* hydroxylated monoclinic HfO2(-111), with 2.3 terminal OH and 2.3 bridging OH per nm², reaction Mo(CO)6 → Mo(CO)5* + CO, 1.31 nm² cell: HSE06-D3(BJ)//r2SCAN+rVV10 (remark: not checked against measurements) E(adsorbed products) − E(separated reactants) -0.73 eV, reaction energy to the fully separated products, referenced to the separated reactants -0.13 eV, gaseous product desorption energy 0.61 eV
* bare Ru(0001), reaction [C6H6N]* + Si(OH)(OtBu)3 → OH* + [C6H6N]Si(OtBu)3* (Si(OH)(OtBu)3 = tris(tert-butoxy)(hydroxy)silane) at a full inhibitor layer of aniline (bound by aniline → C6H6N* + ½ H2; 1.9 per nm²), 1.57 nm² cell: r2SCAN+rVV10 (remark: not checked against measurements) E(adsorbed products) − E(separated reactants) -0.75 eV
* Cu(111) (clean surface), reaction CCTBA → Co2(CO)5(C6H10)* + CO* (CCTBA = dicobalt hexacarbonyl tert-butylacetylene) at a full inhibitor layer of aniline (bound by aniline → C6H6N* + ½ H2; 5.4 per nm²), A = 1.48 nm² per cell: rev-vdW-DF2//r2SCAN+rVV10 (remark: not checked against measurements; a product has no bond to the surface, and might desorb; a surface atom is drawn up, over an unknown barrier) E(adsorbed products) − E(separated reactants) 1.20 eV
* amorphous MoO3 with an OH density of 4.1 nm⁻², as a model of native Mo oxide, reaction O-H* + Ru(EtCp)2 → O-Ru(EtCp)* + EtCpH (Ru(EtCp)2 = bis(ethylcyclopentadienyl)ruthenium) at a full inhibitor layer of ethanol (bound by EtOH + OH* → C2H5O* + H2O; 3.4 per nm²), A = 1.46 nm² per cell: r2SCAN+rVV10 (remark: not checked against measurements; one patch of a glass that a learned potential made) E(adsorbed products) − E(separated reactants) -0.66 eV, reaction energy to the fully separated products, referenced to the separated reactants 0.51 eV
* (110)-oriented W with a (2×1) superstructure of O in threefold hollows (one O per two surface W atoms), reaction [C4H9S]* + MoCl5 → Cl* + [C4H9S]MoCl4* at a full inhibitor layer of butanethiol (bound by BuSH → C4H9S* + ½ H2; 5.3 per nm²), less one molecule per cell,, A = 1.70 nm² per cell: optB88-vdW//r2SCAN+rVV10 (remark: not checked against measurements; the reference layer relaxed to a lower form) E(adsorbed products) − E(separated reactants) -1.31 eV, reaction energy to the fully separated products, referenced to the separated reactants 0.45 eV
* amorphous SiO2 with 4.1 OH per 100 Å² of surface, reaction O-H* + Hf(NMe2)4 → O-Hf(NMe2)3* + HNMe2 (Hf(NMe2)4 = tetrakis(dimethylamido)hafnium) at a full inhibitor layer of (dimethylamino)dimethyl(octyl)silane (bound by SiMe2(nOct)(NMe2) + H* → SiC10H23* + C2H7N; 2.8 per nm²), A = 1.45 nm² per cell: rev-vdW-DF2//r2SCAN+rVV10 (remark: not checked against measurements; one patch of a glass that a learned potential made; the slab has a lower form) E(adsorbed products) − E(separated reactants) 2.09 eV
* clean TiN(100), reaction MoCl5 → MoCl4* + Cl* at a full inhibitor layer of phenylphosphonic acid (bound by PhPO3H2 → PC6H6O3* + ½ H2; 4.5 per nm²), A = 1.78 nm² per cell: r2SCAN+rVV10 (remark: not checked against measurements; a product has no bond to the surface, and might desorb) E(adsorbed products) − E(separated reactants) -1.90 eV
* a-Al2O3 surface covered with fluorine at 7.2 atoms/nm², reaction Hf(NMe2)4 → Hf(NMe2)3* + NMe2* (Hf(NMe2)4 = tetrakis(dimethylamido)hafnium) at a full inhibitor layer of aniline (bound by aniline → aniline*; 0.9 per nm²), A = 1.11 nm² per cell: HSE06-D3(BJ)//r2SCAN+rVV10 (remark: not checked against measurements; in the adsorbed product the ligand only bridges to the surface; one patch of a glass that a learned potential made; the slab has a lower form) E(adsorbed products) − E(separated reactants) -1.86 eV